DFT results

amorphous InGaZnO4, O atom (bonded to 3 In and 1 Ga; 3.28 Å from the defect) at an O vacancy (charge +2; the missing O was bonded to 2 In, 1 Ga and 1 Zn; nearest metals In at 2.3 Å, In at 2.3 Å, Zn at 2.5 Å, Ga at 2.9 Å and Ga at 3.2 Å) by r2SCAN (remark: such values missed their lab check; a learned potential made the glass) → quadrupole coupling C_Q of ¹⁷O 1.86 MHz, field-gradient asymmetry η 0.82